| Formula | Space group | Case | Theory | Remark | WF [eV] |
|---|---|---|---|---|---|
| W8Cr(110) slab | I4/mmm | 13.2 Å thick layer | HISS | - | 5.2 |
| TiTa2NbMo4 | R-3m | (11-20) surface, 6.8 Å film | r2SCAN meta-GGA | - | 4.7 |
| CaRuO3(001) slab | Pnma | 7.9 Å thick layer | HSEsol | doubtful | 4.4 |
| TiNiCuAl(110) slab | F-43m | 4.2 Å thick layer | DFT (PBEsol) | - | 4.5 |
| Fe4Pt4Ni(100) slab | I4/mmm | 12.1 Å thick layer | HISS | - | 4.5 |
| Zr2PtGe2(100) slab | P4/mbm | 13.1 Å thick layer | r2SCAN+SOC | - | 3.5 |
| Y5IrZn4(110) slab | P4/mmm | 9.9 Å thick layer | DFT (PBEsol) | - | 3.5 |
| In3NSb2(100) slab | I-4m2 | 8.4 Å thick layer | r2SCAN meta-GGA | - | 4.4 |
| MoPd3(11-20) slab | R-3m | 4.1 Å thick layer | r2SCAN meta-GGA | - | 4.6 |
| Hf2Ga2Al | Fdd2 | (100) surface, 9.3 Å film | HSE06 hybrid DFT | - | 4.0 |
| Ti2VMoC4(11-20) slab | R3m | 6.0 Å thick layer | r2SCAN meta-GGA | - | 4.0 |
| Ta2NbW5(100) slab | I4/mmm | 9.0 Å thick layer | DFT (PBEsol) | - | 4.8 |
| Sc5Ag4Zn(110) slab | P4/mmm | 7.2 Å thick layer | r2SCAN meta-GGA | - | 3.6 |
| TaCoTe5 | Cmcm | 2D slab, 2L | r2SCAN meta-GGA | - | 5.0 |
| MgAg2Zn(110) slab | Fm-3m | 4.5 Å thick layer | r2SCAN+SOC | - | 4.0 |
| MgSc3Ir2 | - | (110)-oriented slab, slab thickness of about 9 Å, indexed in the ordered cell, Ir atoms nearest the surface replaced with Ni | DFT (PBEsol) | - | 3.5 |
| Zr3IrGa5 | P-62m | (10-10) surface, 11.5 Å film | BEEF-vdW | - | 3.8 |
| LaIrAl | - | (010)-oriented slab, slab thickness of about 8 Å, indexed in the ordered cell, Al atoms nearest the surface replaced with In | MS0 | - | 3.4 |
| NbVN2 | Imm2 | (100) surface, 7.1 Å film | r2SCAN meta-GGA | - | 4.0 |
| TaNb2O6(001) slab | P42/mnm | 8.7 Å thick layer | r2SCAN+D3(BJ) | - | 3.2 |
| Ni2AuIn | I-4m2 | (100) surface, 3.8 Å film | r2SCAN meta-GGA | - | 4.4 |
| ScInAl | - | (11-20)-oriented slab, thickness ≈ 14 Å, Ga substituted for the outermost Al | DFT (PBEsol) | - | 4.2 |
| SrCaPtAl(11-20) slab | R3m | 6.5 Å thick layer | HSE06 hybrid DFT | - | 3.0 |
| Cr2As(001) slab | P4/nmm | 6.2 Å thick layer | r2SCAN meta-GGA | - | 3.7 |
| Mo4Cr5(110) slab | I4/mmm | 18.9 Å thick layer | DFT (PBEsol) | - | 4.7 |
| Ba2ZnAl2(010) slab | Immm | 13.7 Å thick layer | DFT-LDA | - | 3.3 |
| Ti6AuGa5(001) slab | Immm | 11.8 Å thick layer | r2SCAN meta-GGA | - | 4.2 |
| MgScS2(11-20) slab | R-3m | 3.6 Å thick layer | r2SCAN+rVV10 | - | 2.8 |
| Au2Al | I41/amd | (001) surface, 11.4 Å film | DFT-LDA | - | 4.7 |
| RuPt(11-20) slab | P-6m2 | 4.1 Å thick layer | r2SCAN meta-GGA | - | 5.1 |
| Pd5Cu2Sb | I4/mmm | (100) surface, 6.1 Å film | r2SCAN+SOC | - | 4.7 |
| BiTeSe4 | P2/m | 2D slab, 4L | r2SCAN meta-GGA | - | 5.8 |